Computed values

compound  case  functional  remark  minimum N-In distance between adsorbate N and surface In [angstrom]  minimum Ti-O distance between adsorbate Ti and surface O [angstrom]  largest Δr(Ti–N) upon adsorption [angstrom]  largest Δr(C–N) upon adsorption [angstrom]  largest Δr(C–H) upon adsorption [angstrom]
Ti(NMe2)4 adsorbed on hydroxylated bixbyite In2O3(111), with 3.4 bridging OH per nm²  coverage 0.56 per nm², intact  r2SCAN+rVV10  a bond of the surface opens  2.40  2.01  0.238  0.038  -0.011